Calculated properties

compound  space group  case  functional  remark  result  observed
wurtzite InN  P63mc  (11-20) surface, 3.5 Å film  DFT-PBE  -  calculated smallest direct gap 1.334 eV  bulk InN (P63mc): band gap 0.7 eV (approximate)
Si3C  Imm2, orthorhombic  -  DFT (r2SCAN)  -  longitudinal speed of sound in a polycrystal 9.890 km/s; transverse speed of sound in a polycrystal 5.959 km/s; elastic Debye temperature 798.2 K  -
(11-20)-oriented ZnCu surface  R-3m, rhombohedral  5.2 Å thick layer  DFT (LDA)  -  work function 4.62 eV  -
InAlPAs  Pmm2  -  optB86b-vdW  -  calculated widest gap near the Fermi level 1.080 eV; calculated gap between filled and empty levels 1.080 eV  -
delafossite CoPtO2  -  neutral vacant O site (Va_O), pure-element reservoirs, 28-atom supercell  DFT-PBEsol  -  formation energy 3.42 eV  -
MoGeSi  I4mm, tetragonal  neutral vacant Si site (Va_Si), supercell size: 27 atoms  DFT-PBE  -  mean outward shift of the defect site's first shell of neighbours -0.002 Å; largest shift of a host atom 0.192 Å  -
WGeSi  Amm2  -  DFT-PBE  -  formation energy -0.11 eV per atom  -
(0 0 1)-oriented Sn2Ti3Sb2 surface  C2/m, monoclinic  10.7 Å thick layer  PET-OMat-S (machine-learned potential)  -  surface energy 0.54 J/m²  -
(1 1 0)-oriented WVGe2Si2 surface  P4/mmm, tetragonal  9.1 Å thick layer  DFT (r2SCAN)  -  mean distance to the nearest neighbour 2.536 Å; distance between the film's outermost nuclei 7.156 Å; shortest distance between two atoms 2.384 Å  -
dicalcium lead tetraoxide  Pbam, orthorhombic  -  MACE-MPA-0 (machine-learned potential)  -  shear modulus (Hill average) 51.56 GPa; Young's modulus (Hill average) 133.3 GPa; Poisson's ratio (Hill average) 0.293; longitudinal speed of sound in a polycrystal 5.499 km/s; transverse speed of sound in a polycrystal 2.975 km/s; elastic Debye temperature 407.2 K  -
ordered Ba0.5Sr0.5Hf0.5Ti0.5O3  Pmm2, orthorhombic  -  GW (G0W0 from PBE)  -  calculated band gap 4.29 eV  -
(1 1 0)-oriented L10 PtCo surface  -  7.5 Å thick layer  DFT-PBE  doubtful: it includes the strain energy of another functional's geometry  surface energy 2.34 J/m²  -
TiNbS4  P-6m2, hexagonal  neutral antisite Nb on the Ti sublattice (Nb_Ti), pure-element reservoirs, 24-atom supercell  PET-OMat-S (machine-learned potential)  doubtful: it includes the strain energy of another functional's geometry  formation energy 0.59 eV  -
(0001)-oriented alpha-cobalt metal surface  -  14.1 Å thick layer  DFT (r2SCAN)  -  calculated band gap 0.00 eV  bulk Co (P63/mmc): band gap 0 eV (a metal, no gap)
2H-tungsten(IV) telluride  -  sheet, 1 monolayer  PBE+rVV10L  doubtful: it includes the strain energy of another functional's geometry  formation energy 0.02 eV per atom  -
AlB3P4  -  sheet  DFT-PBEsol  -  mean in-plane Young's modulus of the sheet 99.39 N/m  -
TiBrCl  P4/nmm, tetragonal  -  DFT (LDA)  without LO-TO splitting  highest zone-center phonon frequency 249 cm⁻¹  -
GeHfO4  P6_3mc, hexagonal  -  r2SCAN+D3(BJ)-ATM  -  calculated widest gap near the Fermi level 5.177 eV; calculated gap between filled and empty levels 5.177 eV  -
PdTeSe  P3m1  Br substituting for Te, 1 in 9  DFT (r2SCAN)  -  density of states within about 0.4 eV of the Fermi level 0.410 states/eV per atom  -
CdMgSn2O6  R3  -  DFT-PBEsol  -  calculated band gap 1.52 eV  -
ZrTaC2  P4/mmm  (110) surface, 6.8 Å film  DFT-PBE  -  work function 3.46 eV  -
(0 1 0)-oriented Zr4CN3 surface  C2/m, monoclinic  4.8 Å thick layer  DFT-PBEsol  -  surface energy 2.91 J/m²  -
(1 0 0)-oriented PdPtTi2Si2 surface  Pmn2_1, orthorhombic  7.6 Å thick layer  DFT-PBEsol  doubtful: it includes the strain energy of another functional's geometry  surface energy 2.61 J/m²  -
ordered In0.5Ga0.5Se  P-6m2, hexagonal  neutral vacant Se site (Va_Se) (next to 3 In), pure-element reservoirs, 32-atom supercell  PET-OMat-S+D3(BJ) (machine-learned potential)  -  formation energy 2.04 eV  -
CoFeO2  P4/mmm, tetragonal  -  DFT-PBEsol  not the ground state; without LO-TO splitting  highest zone-center phonon frequency 433 cm⁻¹  -
Zr2Ga  I4/mcm  Ge substituting for Ga, 25% Ge  DFT-PBEsol  -  density of states within about 0.4 eV of the Fermi level 0.865 states/eV per atom  -
ordered BiSbSe1.5Te1.5  Pm, monoclinic  -  PBE+D3(BJ)  without LO-TO splitting  highest zone-center phonon frequency 173 cm⁻¹  -
(1 1 0)-oriented HgY surface  Pm-3m, cubic  10.4 Å thick layer  DFT-PBEsol  -  calculated band gap 0.00 eV  -
Bi2TaNbSe8  -  sheet  hybrid DFT (HSE06)  -  work function 5.58 eV  -
BaZnF4  Cmc21  (110) surface, 12.1 Å film  RPBE  -  ionization potential 5.92 eV  -
Pd3Mg2O8  P6_3mc, hexagonal  Cu substitutional on Pd (Cu_Pd), substituted fraction x = 1/6  DFT-PBEsol  doubtful  net spin moment of the cell 0.999 μB; largest spin moment on one atom 0.291 μB  -
PdPt2TiSi4  Pm, monoclinic  Sb substitutional on Si (Sb_Si) (site 1 of 4), 25% Sb substitution  DFT-PBE  -  density of states within about 0.4 eV of the Fermi level 0.564 states/eV per atom  -